First-principles data

Crystal	Symmetry	System	Method	Cleavage energy [J/m2]
ordered Hf0.5Zr0.25Ti0.25NBr	Fmm2, orthorhombic	sheet, 1 layer	PBE+D3(BJ)	0.26
O1-NiO2	P-3m1, trigonal	sheet, 2 layers	DFT-LDA	0.31